First-principles data

r²SCAN+rVV10 run on In₂Se₅ (I4/m), absolute temperature 600 K finished: median heat-carrier MFP = 20 nm, median group speed of heat-conducting phonon modes = 1.7 km s⁻¹, median lifetime of heat-carrying phonons = 10 ps
r²SCAN+U run on NiAs₂O₄ (P4₂/mbc), absolute temperature 600 K finished: median heat-carrier MFP = 20 nm, median group speed of heat-conducting phonon modes = 2.7 km s⁻¹, median lifetime of heat-carrying phonons = 6.9 ps
r²SCAN run on Y₄N₂Se₂S (C2/m), absolute temperature 600 K finished: median heat-carrier MFP = 16 nm, median group speed of heat-conducting phonon modes = 2.7 km s⁻¹, median lifetime of heat-carrying phonons = 5.4 ps
r²SCAN+rVV10 run on AlGeSe (R-3m), at 600 K finished: median heat-carrier MFP = 53 nm, median group speed of heat-conducting phonon modes = 2.3 km s⁻¹, median lifetime of heat-carrying phonons = 20 ps
r²SCAN+U run on La₂TiVO₆ (P2₁/c), absolute temperature 300 K finished: median heat-carrier MFP = 67 nm, median group speed of heat-conducting phonon modes = 3.2 km s⁻¹, median lifetime of heat-carrying phonons = 21 ps
r²SCAN run on MgBeS₂ (I4̄2d), absolute temperature 600 K finished: median heat-carrier MFP = 38 nm, median group speed of heat-conducting phonon modes = 3.8 km s⁻¹, median lifetime of heat-carrying phonons = 8.9 ps
r²SCAN run on Cr₂GaC (P6₃/mmc), absolute temperature 300 K finished: median heat-carrier MFP = 23 nm, median group speed of heat-conducting phonon modes = 3.0 km s⁻¹, median lifetime of heat-carrying phonons = 7.4 ps
r²SCAN+U run on monoclinic Li₂FeSiO₄ (P2₁/c), absolute temperature 600 K finished: median heat-carrier MFP = 28 nm, median group speed of heat-conducting phonon modes = 3.4 km s⁻¹, median lifetime of heat-carrying phonons = 6.7 ps
r²SCAN+U run on Y₂Mn₂O₇ (Fd3̄m), absolute temperature 300 K finished: median heat-carrier MFP = 67 nm, median group speed of heat-conducting phonon modes = 4.3 km s⁻¹, median lifetime of heat-carrying phonons = 12 ps
r²SCAN+U run on Mn₂FeCr₃O₈ (R3̄m), absolute temperature 600 K finished: median heat-carrier MFP = 58 nm, median group speed of heat-conducting phonon modes = 3.6 km s⁻¹, median lifetime of heat-carrying phonons = 15 ps
r²SCAN+U run on SnV₃O₈ (P1), absolute temperature 300 K finished: median heat-carrier MFP = 53 nm, median group speed of heat-conducting phonon modes = 3.9 km s⁻¹, median lifetime of heat-carrying phonons = 12 ps
r²SCAN run on Rb₃TlIn₂O₆ (C2/m), absolute temperature 600 K finished: median heat-carrier MFP = 12 nm, median group speed of heat-conducting phonon modes = 2.3 km s⁻¹, median lifetime of heat-carrying phonons = 4.2 ps
r²SCAN run on CaTe₂O₅ (Pbcn), absolute temperature 300 K finished: median heat-carrier MFP = 7.9 nm, median group speed of heat-conducting phonon modes = 1.6 km s⁻¹, median lifetime of heat-carrying phonons = 5.3 ps
r²SCAN run on Ta3Ge (I-4), at 600 K finished: median heat-carrier MFP = 29 nm, median group speed of heat-conducting phonon modes = 2.2 km s⁻¹, median lifetime of heat-carrying phonons = 11 ps
r²SCAN run on KScS2 (R-3m), at 600 K finished: median heat-carrier MFP = 5.9 nm, median group speed of heat-conducting phonon modes = 2.9 km s⁻¹, median lifetime of heat-carrying phonons = 2.1 ps
r²SCAN run on CsGdP₄O₁₂ (P2₁/c), absolute temperature 600 K finished: median heat-carrier MFP = 4.7 nm, median group speed of heat-conducting phonon modes = 1.9 km s⁻¹, median lifetime of heat-carrying phonons = 2.8 ps